Simulation summary

- the gas-phase protolysis B(CH3)3 + CH3SH → B(CH3)2(SCH3) + CH4: ωB97X-D3(BJ) reacting B-C bond length in reactant 1 1.58 angstrom, Mayer bond index for the B-C bond that reacts in the first reactant 1.19, Hirshfeld charge of B in the first reactant 0.20 e, reacting H-S bond distance in reactant 2 1.34 angstrom, Mayer bond index for the H-S bond that reacts in the second reactant 0.98